Within r²SCAN, a Ga atom (bonded to 4 O; 2.83 Å from the defect) at an O vacancy (charge +2; the missing O was bonded to 3 Ga; nearest metals Ga at 2.5 Å, Ga at 2.6 Å, Ga at 2.8 Å, Zn at 3.5 Å and Ga at 3.6 Å) in amorphous phase of In-Ga-Zn-O with 1:2:1 cation stoichiometry (remark: not checked against measurements; a learned potential made the glass; includes a lasting rearrangement of the glass; without the cell's charged background, about 0.2 eV higher per unit of positive charge; with the core hole its sign may differ) is found to have a Ga 1s binding energy shift in the initial-state approximation, relative to the Ga mean in the pristine film of 0.48 eV and an initial-state Ga 1s core-level binding energy shift relative to the same atom in the defect-free structure of 0.22 eV.

the reaction Al(CH3)3* → Al(CH3)2* + CH3* on Al-terminated Al3Ta(110) was studied in r²SCAN+rVV10//rev-vdW-DF2 (remark: the same calculation in rev-vdW-DF2 missed its lab check; the saddle is mainly another motion than the bond's breaking), where its forward barrier E_a,fwd, referenced to the adsorbed reactant equals 0.38 eV and its E_TS − E(gas-phase reactant) equals -1.01 eV.

TiP in P63/mmc was studied in RPBE//rev-vdW-DF2 (remark: not checked against measurements), where its ΔG_f(200 °C) in the harmonic approximation, relative to solid Ti and black P equals -1.155 eV per atom, its ΔG_f(300 °C) in the harmonic approximation, relative to solid Ti and black P equals -1.148 eV per atom and its ΔG_f(400 °C) in the harmonic approximation, relative to solid Ti and black P equals -1.142 eV per atom.

Within r²SCAN, an O atom (bonded to 1 Ga and 2 Zn; 3.68 Å from the defect) at interstitial H (charge +1; as a hydroxyl; nearest metals Zn at 2.5 Å, Zn at 2.7 Å, In at 2.7 Å, Zn at 2.7 Å and Ga at 2.8 Å) in amorphous phase of In-Ga-Zn-O with 1:3:6 cation stoichiometry (remark: not checked against measurements; a learned potential made the glass; includes a lasting rearrangement of the glass; without the cell's charged background, about 0.2 eV higher per unit of positive charge; with the core hole its sign may differ) is found to have an O 1s binding energy shift in the initial-state approximation, relative to the O mean in the pristine film of -0.47 eV and an initial-state O 1s core-level binding energy shift relative to the same atom in the defect-free structure of 0.11 eV.